DFT results

MACE-MPA-0 (machine-learned potential) gives W3MoSe6Te2 in Pmm2 (remark: doubtful: it includes the strain energy of another functional's geometry) a ΔEf of -0.44 eV atom⁻¹.

PBEsol predicts that In in #191 has an electronic DOS in a window of about ±0.2 eV centered on the Fermi energy of 0.569 states/eV per atom and a Fermi-surface average of vF of 13.19 10⁵ m/s.